Computed values

wurtzite Ga₀.₇₅Sc₀.₂₅N:O with 6.25% anion-site substitution and 2.08% of cation sites vacant for charge compensation, stress-free, one quasi-random Ga35Sc12N45O3 cell, lowest unconstrained path found for polarization reversal in 48 formula units / r2SCAN meta-GGA (remark: not checked against measurements) / switching barrier 88.9 meV per formula unit
rutile TiO2 with 1 Y for Ti and 1 Ta for Ti in 16 formula units, lowest arrangement found, stress-free, space group Cm, the ideal rutile cell's axes a ≤ b / DFT (PBEsol) (remark: not checked against measurements; the rutile cell can't hold a distortion that may lower it) / lattice constant a 4.632 Å / lattice constant b 4.632 Å / lattice constant c 2.988 Å / volume per formula unit 32.05 Å³ / largest deviation of a cell angle from 90° 0.5 degrees
Σ11 (113)[1-10] symmetric tilt grain boundary in diamond-cubic C / DFT (PBEsol) (remark: not checked against measurements) / work of separation 8.38 J/m²
wurtzite beryllium oxide (P6₃mc, #186), As_{O} center / HSE06 hybrid DFT (remark: the host's gap may be too narrow; not checked against measurements) / transition level above valence band (0/-1) 4.63 eV / transition level below conduction band (0/-1) 4.93 eV